DFT results

compound, space group, system, theory, remark, result
tetragonal ZnSiBi2, P-4m2, -, r2SCAN+rVV10, -, theoretical band gap Eg 0.00 eV
BaCaGa4O8, Imm2, -, r²SCAN, -, electronic contribution to the dielectric constant from r2SCAN 3.33
monoclinic CdCu2GeTeS3(111) surface, Cm, -, r²SCAN, -, E_surf 0.43 J m-2
BaMn2O4, Pbcn, -, "r2SCAN+U, at 300 K with vibrations", -, r2SCAN+U volume at 300 K including vibrational effects 14.45 Å^3/atom
orthorhombic InScN2, Pna21, -, r²SCAN, -, ρ 5.22 g/cc; energy relative to competing phases 150 meV per atom; cohesive energy 4.99 eV/atom
orthorhombic Cu5As, Cmmm, -, anisotropic Eliashberg theory in r2SCAN, -, Tc within anisotropic Migdal-Eliashberg theory at the r2SCAN level 0.1 K
geikielite (MgTiO3), R-3, (0001) surface, r2SCAN+rVV10, -, E_surf 1.40 J m-2
TaRhGa, Pnma, -, r²SCAN, -, ΔEf -0.48 eV/atom
Sc2GeS, I41/amd, -, HSE06, -, theoretical band gap Eg 0.00 eV
tetragonal NiMg30YO32, P4/mmm, -, r2SCAN+U, the magnetic order is undecided, maximum on-site magnetic moment 0.93 μ_B; μ_0M_s 0.02 T; FM stabilisation energy against the most favourable competing order 0.0 meV per magnetic atom
trigonal Ge3TeSe2, P-3m1, temperature: 300, r2SCAN+rVV10, "without scattering by electrons; metallic, and in good metals electrons carry most of the heat; the lattice part leaves out scattering by electrons, so may be too high", "maximum directional lattice thermal conductivity at 300 K from the Boltzmann transport equation with r2SCAN 5.95 W/(m·K); direction-averaged phonon thermal conductivity of the isotopically pure crystal at 300 K from the Boltzmann transport equation with r2SCAN 4.21 W/(m·K); r2SCAN phonon thermal conductivity in the a direction at 300 K from Boltzmann transport theory 5.95 W/(m·K); r2SCAN lattice thermal conductivity κL in the b direction at 300 K from the phonon Boltzmann equation 5.95 W/(m·K); κL,c(300 K) from DFT (r2SCAN) + phonon BTE 0.44 W/(m·K)"
tetragonal In2TeS4, I4/m, -, Boltzmann equation in r2SCAN, -, "off-diagonal fraction κOD/κL at 300 K (BTE, r2SCAN) 3.00 %; lattice thermal conductivity anisotropy ratio κ_max/κ_min at 300 K (BTE, r2SCAN) 1.20; r2SCAN BTE phonon thermal conductivity κph in the direction of poorest heat conduction at 300 K 3.90 W/(m·K); average phonon broadening relative to mode frequency at 300 K from the BTE with the r2SCAN functional 3.11 %; κl,avg (300 K, phonon BTE, r2SCAN) 4.16 W/(m·K); mean phonon thermal conductivity κph at 300 K and 20 nm grain size calculated with the r2SCAN functional 1.54 W/(m·K)"
tetragonal TiSc4N4, I4/m, -, r2SCAN with the coupling to phonons, -, "γ (r2SCAN, with SOC correction if any) 7.28 mJ/(mol K²)"
orthorhombic BaSi2, Pnma, -, "PBEsol, with the gap widened to HSE06's", -, electronic dielectric constant with a scissor shift to the HSE06 band gap 10.7; static relative permittivity εr with the bandgap opened to match HSE06 19.1
orthorhombic CuFe2Ge2, Pmma, -, "Meep, on r2SCAN", -, 248 nm extinction ratio as a wire-grid polarizer 30.3 dB; wire-grid transmittance T at λ = 248 nm 45 %
KGeIO6, P312, -, HSE06, -, net spin moment 0.00 Bohr magnetons per atom